monoclinic Ti3GeO7 (P21/m) | r²SCAN+U | E_f -2.9 eV atom⁻¹
Ag2MgSnSe4 (I-42m) | r²SCAN+rVV10 | E_f -0.6 eV atom⁻¹
monoclinic BiRuO4 (C2/c) | r2SCAN meta-GGA | E_f -1.2 eV atom⁻¹